{"formula": "TiV₅", "sg": "Cmmm, orthorhombic", "xc": "rVV10", "density of states N(E) averaged over approximately EF ± 0.2 eV [states/eV per atom]": 1.741}
{"formula": "(110) Y₂NiIn surface", "sg": "P4/mmm, tetragonal", "case": "4.8-Å-thick slab", "xc": "DFT-LDA", "density of states N(E) averaged over approximately EF ± 0.2 eV [states/eV per atom]": 0.863}
{"formula": "(110) Ba₂SrGa surface", "sg": "P4/mmm, tetragonal", "case": "14.5-Å-thick slab", "xc": "GGA-PBEsol", "density of states N(E) averaged over approximately EF ± 0.2 eV [states/eV per atom]": 0.988}
{"formula": "Rh3Sn4", "sg": "C2/m", "case": "(100) surface, 12.5 Å film", "xc": "HSE06 hybrid DFT", "density of states N(E) averaged over approximately EF ± 0.2 eV [states/eV per atom]": 0.353}
{"formula": "Sc2S", "sg": "P4/nmm", "case": "(101) surface, 10.1 Å film", "xc": "MS-PBEl", "density of states N(E) averaged over approximately EF ± 0.2 eV [states/eV per atom]": 0.885}
{"formula": "(100) NiSnSb surface", "sg": "Pmn2₁, orthorhombic", "case": "10.3-Å-thick slab", "xc": "DFT-LDA", "density of states N(E) averaged over approximately EF ± 0.2 eV [states/eV per atom]": 0.564}
{"formula": "Sr₅AgZn₄", "sg": "P4/mmm, tetragonal", "xc": "N12", "density of states N(E) averaged over approximately EF ± 0.2 eV [states/eV per atom]": 0.706}
{"formula": "(11-20) TaMo₂C surface", "sg": "P6₃/mmc, hexagonal", "case": "4.5-Å-thick slab", "xc": "r2SCAN meta-GGA", "density of states N(E) averaged over approximately EF ± 0.2 eV [states/eV per atom]": 1.019}
{"formula": "ZrTiCoPd", "sg": "P4mm, tetragonal", "xc": "r2SCAN meta-GGA", "density of states N(E) averaged over approximately EF ± 0.2 eV [states/eV per atom]": 0.838, "Fermi-surface average of vF [10⁵ m/s]": 2.931}
{"formula": "Ti2Mo3", "sg": "R-3m", "case": "(11-20) surface, 11.0 Å film", "xc": "HSE06 hybrid DFT", "density of states N(E) averaged over approximately EF ± 0.2 eV [states/eV per atom]": 0.737}
{"formula": "Sc3Ga4Ge2", "sg": "P-62m", "case": "(10-10) surface, 5.9 Å film", "xc": "HSE06 hybrid DFT", "density of states N(E) averaged over approximately EF ± 0.2 eV [states/eV per atom]": 0.372}
{"formula": "Ge₃Te₄", "sg": "R-3m, rhombohedral", "case": "two-dimensional crystal, 2-layer-thick film", "xc": "r2SCAN meta-GGA", "remark": "doubtful", "density of states N(E) averaged over approximately EF ± 0.2 eV [states/eV per atom]": 0.566}